* LaPd0.5V0.5O3 in Pnma, random substitutional alloy: r²SCAN+U average V–O nearest-neighbor distance 1.90 angstrom, average Pd–O nearest-neighbor distance 2.06 angstrom
* Mg3ZnS4 in P-43m, Zn on S's site: HSE (remark: further charges may be stable) acceptor ionization energy (0/1-) 3.84 eV, transition level ε(0/1-) measured down from the CBM 0.26 eV
* monoclinic ZrO2, Mg_Zr–Mg_Zr pair: r²SCAN minimum energy found with respect to the nearest pair for charge -4 and defect–defect distance 4.56 Å -0.14 eV
* Sc3Rh4Cu in R-3m, (10-11) slab, a half-occupied layer of Cu termination above Rh: r²SCAN work function φ 3.99 eV
* Ca5Pd2Au in I4/mcm, (101) slab, Ca termination above Pd: r²SCAN work function φ 2.76 eV
* Al2Si2O7 in C2/c, Al_i defect: r²SCAN with HSE06 band edges (remark: further charges may be stable) transition level ε(3+/1+) measured from the VBM 5.19 eV, transition level ε(3+/1+) measured down from the CBM 2.00 eV
* YAg2GaS4 in P1, Zr_Y defect, Wyck. 1a, frac. coords. 0.38 0.59 0.97: r²SCAN with HSE06 band edges unpaired electron number in the q = +1 state 0.00, unpaired electron number in the q = 0 state 1
* LaY5S6 in C2/m, (10-1) slab, LaY5S6 termination above LaY5S6: r²SCAN work function φ 2.21 eV